Calculated properties

indium gallium zinc oxide (InGaZnO4) (space group P2/m), Zn on the Ga site complexed with an interstitial H atom (Zn(Ga)–H(i)), Ga and Zn ordered in rows, charge +1, spin 1/2, about C1 symmetry, nucleus: Zn with 4 O at 1.93 to 1.99 Å, 2.48 Å from the atom with the most spin by DD-PBE0 on HSE06 geometries (remark: the isotropic part lacks core polarization) -> ⁶⁷Zn Fermi contact parameter a -22.2 MHz, ⁶⁷Zn anisotropic hyperfine constant b (A∥ = a + 2b) 2.73 MHz
wurtzite ZnO (space group P6_3mc), Al-for-Zn substitution complexed with a Zn monovacancy (Al(Zn)–V(Zn)), charge 0, spin 1/2, about C1 symmetry, nucleus: Zn with 4 O at 1.97 to 1.98 Å, 4.81 Å from the atom with the most spin by r2SCAN on HSE06 geometries (remark: the isotropic part lacks core polarization) -> ⁶⁷Zn Fermi contact parameter a -3.80 MHz, ⁶⁷Zn anisotropic hyperfine constant b (A∥ = a + 2b) 0.58 MHz